Calculated properties

Co2Si2Y (I4/mmm, tetragonal), Ge_Si, 10% Ge substitution
functional: r²SCAN
density of states within about 0.4 eV of the Fermi energy: 0.541 states/eV per atom